MnCoTe2S2 (Pm), +2.4% biaxial strain in the (001) plane; PBE (remark: doubtful); volume: 19.4 Å³ per atom
Al2AsBi (P3m1); PET-OMat-S (machine-learned potential); elastic constant C44: 23.32 GPa; ν (Hill average): 0.270; vL (polycrystal): 4.094 km/s; S-wave velocity of the polycrystalline material: 2.298 km/s; Debye temperature ΘD from the average sound velocity: 249.9 K
MoGeSi (#107), ε_biax = +3% in the (001) plane; RPBE (remark: doubtful); density of states N(E) averaged over approximately EF ± 0.2 eV: 0.118 states/eV per atom
hcp elemental magnesium (#194), ε_biax = -1.5% in the (10-10) plane; r2SCAN; calculated VBM–CBM gap: 0.00 eV [measured: unstrained Mg (hex, P63/mmc): band gap = 0 eV (a metal, no gap)]
WMo₃S₈ (#44), ε_biax = -1.5% in the (010) plane; optB88-vdW; elastic strain energy: 7.053 meV atom⁻¹; average in-plane normal stress (+ tensile, − compressive): -4.142 GPa
TaW₃S₈ (#25); GFN1-xTB (tight binding); minimum optical phonon frequency ω_min at the Γ point (imaginary modes negative): 20.93 cm-1
Nb₂S₃Se, 2D slab; r2SCAN; density of states N(E) averaged over approximately EF ± 0.2 eV: 0.702 states/eV per atom
IrCo (#166), +2.4% strain applied along the [11-20] axis; LDA; volume: 12.3 Å³ per atom
CaCdZn4O6 (Cm); r2SCAN; calculated smallest valence-to-conduction band gap at the same k-point: 1.262 eV
Nb₂Se₅ (#139); RPBE; volume: 41.9 Å³ per atom
strontium hafnium oxide (SrHfO₃) (#221), lattice fixed to that of SrTiO₃; PBE; average ε∞: 4.380; direction-averaged n(0): 2.093; Δn (ne − no): 0.000
ZrTaV₂Co₂ (#38); PBE; unit-cell parameter a: 8.200 Å; b lattice parameter: 5.029 Å; cell length c: 8.422 Å